crystal	system	functional	remark	equilibrium trap charge state with E$_F$ at E$_v$ of Si [e]	stable charge state with the Fermi level at the conduction band minimum of Si [e]
Si vacancy near the SiO$_2$/Si(001) interface (model 3)	8.8 Å into the Si from interface 2, at a site bonded to 4 Si	HISS	one site in one model; shallow levels aren't counted; the defect moves or rebonds away from this site	1	-1
Si monovacancy near the interface between Si$_3$N$_4$ and Si(001)	3.8 Å into the Si from interface 1	HSE06 hybrid DFT	one site in one model; shallow levels aren't counted; the defect moves or rebonds away from this site; includes a wider rearrangement of the stack; the carrier is trapped on other atoms nearby	2	-2
three-coordinate Si site (bonded to 2 Si and 1 O) close to the interface in the Si(001)/nitrided SiO$_2$ IL/HfO$_2$ stack	0.4 Å into the Si from interface 1, the upper (001) face of Si against SiO2	HISS	one site in one model; shallow levels aren't counted	1	0.00
interstitial H near the interface of Hf0.5Zr0.5O2/SiO2 on Si(001)	2.8 Å into the amorphous SiO2 from interface 3, the second interface of SiO2 with Hf0.5Zr0.5O2, bonded to 1 O at charge +1, bonded to 1 Si at charge -1	r2SCAN meta-GGA	one site in one model; shallow levels aren't counted; includes a wider rearrangement of the stack	1	-1